Simulation summary

Calculations on BiInSe3 (space group R-3m) (no spin) with rev-vdW-DF2 yield an atomic volume of 27.4 Å^3/atom.